Computed values

* Mo2Ni6P3 in Pmmn, orthorhombic: r2SCAN net magnetic moment 0.00 μB per atom
* TiO2 (100) [P4_2/mnm] covered by rhombohedral ZnCO3 (10-14): r2SCAN+rVV10 with HSE06 band edges valence offset (film less substrate) -0.231 eV, conduction offset (film less substrate) 2.23 eV
* η′-Cu6Sn5 (110) on cubic SrCl2 (111), fit 2: r2SCAN+rVV10 (remark: this method failed a lab check: work of separation) work of separation 0.421 J/m²
* monoclinic MnPS3 (001) on tetragonal KN3 (100): r2SCAN+rVV10 work of separation 0.227 J/m², shortest distance across 3.11 Å, interface dipole -0.105 eV
* tetragonal Mo3B2 (110) on top of cubic Mg2Sn (111): r2SCAN+rVV10 with HSE06 band edges (remark: this method failed a lab check: a barrier's change between two metals on one substrate) electron barrier -0.0985 eV, hole barrier 0.140 eV
* BaPdO3 in Pm-3m, cubic: r2SCAN largest atomic moment 0.23 μB, magnetisation 0.10 T, size of the spin polarisation at Fermi level 44 %, lead of parallel spins over the best other order 5 meV per magnetic atom
* V in Im-3m, cubic: r2SCAN+rVV10 work of adhesion to Mg(0001) by r2SCAN+rVV10 2.42 J/m², energy of the interface with Mg(0001) by r2SCAN+rVV10 1.53 J/m², wetting ratio with Mg(0001) by r2SCAN+rVV10 1.71
* Sr3In2Ge in Cmcm: r2SCAN formation energy -0.62 eV per atom
* cubic ZrN (100) on tetragonal CaO2 (001), fit 2: r2SCAN+rVV10 shortest distance across 1.89 Å, interface dipole -0.685 eV
* Mo solute in Al at 500 K: r2SCAN volume added per dissolved atom -2.62 Å³
* hexagonal Cd (0001) on α-Ga (100): r2SCAN+rVV10 work of separation 1.04 J/m², shortest distance across 2.81 Å, contact potential -0.538 eV
* Pbcn AlTaO4(010) on Fm-3m CaF2(111): r2SCAN+rVV10 with HSE06 band edges valence offset (film less substrate) 2.92 eV, conduction offset (film less substrate) -1.59 eV